When monoclinic ordered Sr₂ZnSb₀.₅As₀.₅Bi (Cm, #8) is calculated with PET-OMAD-S (machine-learned potential), the ΔH_f is -0.8 eV atom⁻¹. When hexagonal Ti₆InSb₂ (P-62m, #189) is calculated with SevenNet-l3i5 (machine-learned potential) (remark: doubtful: it relaxed to a cell whose proportions differ from the given one's by over 8%), the ΔH_f is -0.3 eV atom⁻¹. When beta-BaZn2As2 (I4/mmm) is calculated with optB86b-vdW, the ΔH_f is -0.7 eV atom⁻¹. We ran HSE06 on tetragonal Na₂InNbO₄ (I-42m, #121) (remark: doubtful: it relaxed to a cell whose proportions differ from the given one's by over 8%) and found that its ΔH_f is -2.0 eV atom⁻¹. When orthorhombic ordered In₀.₂₅Ga₀.₂₅Al₀.₅Sb (Amm2, #38) is calculated with LDA, the ΔH_f is -0.1 eV atom⁻¹. We ran r2SCAN+D4+SOC on monoclinic CsCdInBr₂Cl₄ (C2, #5) (remark: doubtful: it includes the strain energy of another functional's geometry) and found that its ΔH_f is -1.6 eV atom⁻¹. We ran optB88-vdW on monoclinic Ta₄Pt (C2/m, #12) (remark: doubtful: it includes the strain energy of another functional's geometry) and found that its ΔH_f is -0.2 eV atom⁻¹. We ran PBEsol on orthorhombic MgYGaO₄ (Imma, #74) and found that its ΔH_f is -2.7 eV atom⁻¹. When dolomite-type BaB₂TiO₆ is calculated with WC (remark: doubtful: it includes the strain energy of another functional's geometry), the ΔH_f is -2.9 eV atom⁻¹. We ran r²SCAN on monoclinic AgAsO₂ (P2₁/m, #11) (remark: doubtful: it relaxed to a cell whose proportions differ from the given one's by over 8%) and found that its ΔH_f is -0.8 eV atom⁻¹. We ran LAK on monoclinic Sn₂Sb₂Se₅ (Cm, #8) (remark: doubtful: it includes the strain energy of another functional's geometry) and found that its ΔH_f is -0.2 eV atom⁻¹. As measured, Sn2Sb2Se5 (phase not stated) has a formation enthalpy of -338.6 kJ/mol (298 K, EMF). When NbIrPb (F-43m) is calculated with PBEsol, the ΔH_f is -0.1 eV atom⁻¹.